Computed values

With DFT-PBEsol, we obtain for Sc$_7$WSi$_{16}$ (#9) (far pair) a density of electronic states g(E) within roughly 0.4 eV on either side of the Fermi level of 0.315 states/eV per atom and an E$_{int}$ of the pair (< 0 for attraction) of 0.054 eV.

Calculations on Sc$_4$Ru$_8$Ga$_2$AlIn (#139) with TM yield a density of electronic states g(E) within roughly 0.4 eV on either side of the Fermi level of 1.043 states/eV per atom.

Calculations on CoMg$_3$In (#123) with WC yield a density of electronic states g(E) within roughly 0.4 eV on either side of the Fermi level of 0.534 states/eV per atom.

Calculations on O at the C position in Si$_5$C (#36) (1 in 6) with GFN1-xTB (tight binding) yield a density of electronic states g(E) within roughly 0.4 eV on either side of the Fermi level of 0.156 states/eV per atom.

Calculations on a neutral Nb-on-Zr antisite in HfZrNb$_2$N$_4$ (#156) (32-atom cell) with BEEF-vdW yield a density of electronic states g(E) within roughly 0.4 eV on either side of the Fermi level of 0.289 states/eV per atom.

Calculations on Ti$_2$WMoTe$_8$ (#187) with HSEsol yield a density of electronic states g(E) within roughly 0.4 eV on either side of the Fermi level of 0.156 states/eV per atom.

With DFT-PBEsol, we obtain for Ba$_2$Zn$_6$Sn$_3$ (#157) a density of electronic states g(E) within roughly 0.4 eV on either side of the Fermi level of 0.282 states/eV per atom.

Calculations on In at the Sn position in Gd$_3$SnO (#21) (1 in 6) with DFT-r2SCAN yield a density of electronic states g(E) within roughly 0.4 eV on either side of the Fermi level of 0.684 states/eV per atom, an electron spin polarization in an energy window around E$_F$ of 0.09 %, a cell spin magnetic moment of 0.201 Bohr magnetons and a max. atomic spin moment m$_s$ of 7.146 Bohr magnetons.

Calculations on the neutral S vacancy (site 2 of 3) in Ba$_2$VS$_4$ (#11) (28-atom cell) with DFT-PBEsol yield a density of electronic states g(E) within roughly 0.4 eV on either side of the Fermi level of 0.441 states/eV per atom, an electron spin polarization in an energy window around E$_F$ of 87.70 %, a cell spin magnetic moment of 6 Bohr magnetons and a max. atomic spin moment m$_s$ of 1.619 Bohr magnetons.

Calculations on the neutral Ti vacancy in TiCu$_3$Al$_2$ (#194) (48-atom cell) with HISS yield a density of electronic states g(E) within roughly 0.4 eV on either side of the Fermi level of 0.340 states/eV per atom.

Calculations on Se at the As position (site 2 of 3) in In$_5$AlN$_3$As$_3$ (#8) (1 in 9) with r²SCAN+SOC yield a density of electronic states g(E) within roughly 0.4 eV on either side of the Fermi level of 0.087 states/eV per atom.

With MS1, we obtain for Rh substituting for Ta in D022 TaPd3 (I4/mmm) (1 in 9) a density of electronic states g(E) within roughly 0.4 eV on either side of the Fermi level of 0.440 states/eV per atom.